First-principles data

crystal, space group, method, result
molybdenum tetrabromide, "Cmc21, No. 36", r2SCAN+U+rVV10, occupation n_4d per Mo atom 4.6; occupied Mo 4d band center relative to the valence band maximum -3.37 eV; occupation n_4p per Br atom 5.2; occupied Br 4p band center relative to the valence band maximum -2.35 eV
Sn2Ga2S5, "Pna21, No. 33", DFT (r2SCAN), occupation n_4s per Ga atom 1.0; occupied Ga 4s band center relative to the valence band maximum -7.98 eV; occupation n_4p per Ga atom 1.7; occupation n_5s per Sn atom 1.8; occupied Sn 5s band center relative to the valence band maximum -5.24 eV; occupation n_5p per Sn atom 1.7
Cu2Rh4Y2B, "I4/mmm, No. 139", DFT (r2SCAN), occupation n_2p per B atom 2.5; normalized first moment of the occupied B 2p projected density of states about EF -4.40 eV
La7Sb, Fm-3m, DFT (r2SCAN), occupation n_5d per La atom 2.3; normalized first moment of the occupied La 5d projected density of states about EF -1.02 eV; occupation n_4f per La atom 0.1; normalized first moment of the occupied La 4f projected density of states about EF -0.69 eV; occupation n_5s per Sb atom 1.5; normalized first moment of the occupied Sb 5s projected density of states about EF -9.15 eV
Sn4PTe2Se, "P2/m, No. 10", r2SCAN+rVV10, occupation n_5s per Sn atom 1.8; normalized first moment of the occupied Sn 5s projected density of states about EF -6.24 eV; occupation n_5p per Sn atom 2.0; occupation n_3p per P atom 3.7; normalized first moment of the occupied P 3p projected density of states about EF -3.10 eV; occupation n_5s per Te atom 1.8
Al12Ni6Sr, "R-3m, No. 166", DFT (r2SCAN), occupation n_3d per Ni atom 8.9; normalized first moment of the occupied Ni 3d projected density of states about EF -2.76 eV; occupation n_3p per Al atom 2.3; normalized first moment of the occupied Al 3p projected density of states about EF -4.05 eV
USr2Se4, "Pbam, No. 55", r2SCAN+rVV10, occupation n_6d per U atom 2.3; occupation n_5f per U atom 2.9; occupied U 5f band center relative to the valence band maximum -0.83 eV; occupation n_4p per Se atom 4.9; occupied Se 4p band center relative to the valence band maximum -2.53 eV
AgLaCaS3, "Cmcm, No. 63", DFT (r2SCAN), occupation n_4d per Ag atom 9.8; occupied Ag 4d band center relative to the valence band maximum -3.78 eV; occupation n_5d per La atom 1.9; occupation n_4f per La atom 0.2; occupied La 4f band center relative to the valence band maximum -1.28 eV; occupation n_3p per S atom 5.0